Simulation summary

SrCa4Au2 in P2_1/m by PBEsol -> θD from the mean sound velocity 157.2 K
Sr2RhZn in R3m by PBEsol -> θD from the mean sound velocity 159.0 K
BeZn3SeTe3 in Cm by PBEsol -> θD from the mean sound velocity 252.2 K
Ca3Ni7Ge2 in R-3m by PBEsol -> θD from the mean sound velocity 398.4 K
InGa2As2Sb in Imm2 by PBEsol -> θD from the mean sound velocity 266.3 K
Ga2BN2P in Imm2 by HSE06 -> θD from the mean sound velocity 713.2 K
Sc2Te in C2/m by PBEsol -> θD from the mean sound velocity 268.6 K
ScZrZn3 in Cmcm by PBEsol -> θD from the mean sound velocity 356.0 K
Mg2PdAu6 in C2/m by PBEsol -> θD from the mean sound velocity 209.7 K
Mg2GeSiN4 in Pmn21 by PBEsol -> θD from the mean sound velocity 696.6 K
Ru3CuAl8 in Immm by PBEsol -> θD from the mean sound velocity 515.6 K
BeHg3S4 in Amm2 by PET-OMat-S (machine-learned potential) -> θD from the mean sound velocity 196.9 K
Y2VAsO8 in I-4 by vdW-DF3-opt2 -> θD from the mean sound velocity 530.1 K
Cd2HfTiO6 in R3 by MACE-MPA-0 (machine-learned potential) -> θD from the mean sound velocity 344.4 K
Ir12Co2Ru in I4/m by PET-OMat-S (machine-learned potential) -> θD from the mean sound velocity 429.4 K
Mn2PtNi6 in C2/m by PET-OMat-S (machine-learned potential) -> θD from the mean sound velocity 440.9 K
Nb2Al3Pt3 in Pmmn by PBEsol -> θD from the mean sound velocity 360.1 K
Mo2WPt6Ni3 in Cmmm by MACE-MPA-0 (machine-learned potential) -> θD from the mean sound velocity 329.7 K
VCr3Al5 in Imm2 by PET-OMat-S (machine-learned potential) -> θD from the mean sound velocity 484.4 K
BaSrV4Mo2O16 in C2/m by SevenNet-0 (machine-learned potential) -> θD from the mean sound velocity 186.8 K
Mg2Hg2TeSe3 in Pm by r2SCAN -> θD from the mean sound velocity 174.6 K
HfTiMnRh in P4mm by PBEsol -> θD from the mean sound velocity 369.9 K
NbAl4 in Cm by SevenNet-l3i5 (machine-learned potential) -> θD from the mean sound velocity 340.4 K
Y3Ga2Ge2 in C2/m by r2SCAN -> θD from the mean sound velocity 342.3 K
Si8C2Sn5Ge in Amm2 by PET-OMAD-S (machine-learned potential) -> θD from the mean sound velocity 343.6 K
ZnAlPS in R3m by PBEsol -> θD from the mean sound velocity 433.2 K
AgPt3AlGa in Pmc2_1 by SevenNet-l3i5 (machine-learned potential) -> θD from the mean sound velocity 208.0 K
CsRb3Pt2Bi4 in Amm2 by PET-OMat-S (machine-learned potential) -> θD from the mean sound velocity 74.03 K
Ba2Hf2ZrO8 in C2/m by r2SCAN -> θD from the mean sound velocity 332.0 K
Zn2AlGa3Se8 in R-3m by PBEsol -> θD from the mean sound velocity 277.3 K
YScC3N6 in Cm by r2SCAN -> θD from the mean sound velocity 578.2 K
MoIr5 in C2/m by PBEsol -> θD from the mean sound velocity 459.1 K